Computed values

[optB88-vdW] TiRh3 [Pm-3m], (111) surface, 6.6 Å film: E_vac − EF = 4.80 eV
[r²SCAN+rVV10] Sc3AsTe (010) surface [P21/m], 3.9 Å film: E_vac − EF = 3.38 eV
[HISS] IrCo2 [P-6m2], (11-20) surface, 3.9 Å film (remark: not the ground state): E_vac − EF = 4.53 eV
[GGA-PBEsol] Zr4CN3 (110) surface [P4/mmm], 6.9 Å film: E_vac − EF = 2.55 eV
[TM] PdAuIn2 [Fm-3m], (110) surface, 9.4 Å film: E_vac − EF = 4.38 eV
[r²SCAN] SrIr2Ge2 [I4/mmm], (100) surface, 8.4 Å film (remark: doubtful): E_vac − EF = 4.01 eV
[GAM] Mn3IrSi [P213], (001) surface, 12.5 Å film (remark: doubtful): E_vac − EF = 4.21 eV
[r²SCAN] NbW4Mo (110) surface [Amm2], 7.8 Å film: E_vac − EF = 4.22 eV
[r²SCAN] Sc6PtSe2 (10-10) surface [P-62m], 19.4 Å film: E_vac − EF = 3.31 eV
[MS-B86bl] Ca3Mg4Y2 (11-20) surface [P-3m1], 11.0 Å film: E_vac − EF = 3.16 eV
[HISS] TiNiSi (10-10) surface [P-62m], 20.9 Å film: E_vac − EF = 3.46 eV
[r²SCAN] MnPt3Cu (001) surface [Cmcm], 3.9 Å film (remark: not the ground state): E_vac − EF = 5.05 eV
[GGA-PBEsol] Co2Se3 (0001) surface [R-3c], 5.2 Å film: E_vac − EF = 5.32 eV
[r²SCAN] La3RuTe (010) surface [C2/m], 8.6 Å film: E_vac − EF = 2.87 eV
[r²SCAN] LaPtGa2 (100) surface [Cmcm], 8.7 Å film: E_vac − EF = 3.58 eV
[GGA-PBEsol] RhCo3 [P4/mmm], (110) surface, 5.4 Å film: E_vac − EF = 4.92 eV